LDA predicts that CoCuAgAl2 (Cmcm) has a net magnetic moment of 0.31 μB per atom. r2SCAN predicts that a caesium manganese bromide(10-10) slab (P63/mmc, hexagonal) (film thickness 6.5 Å) (remark: not the ground state) has a net magnetic moment of 1.00 μB per atom. LDA gives Ti3Rh6FeCo2 (C2/m) (remark: not the ground state) a net magnetic moment of 0.18 μB per atom. HSE06 gives a Zn4Cr(110) slab (I4/m, tetragonal) (film thickness 4.2 Å) a net magnetic moment of 0.69 μB per atom. r2SCAN gives NiCo3 (P-6m2, hexagonal) a net magnetic moment of 1.53 μB per atom. r2SCAN gives Mn4Fe2Pt2PdNi (I4mm) a net magnetic moment of 2.37 μB per atom. LDA gives Rh2CoAl (Fm-3m) a net magnetic moment of 0.74 μB per atom. LDA gives MnMg2I6 (P-31m, trigonal) a net magnetic moment of 0.56 μB per atom.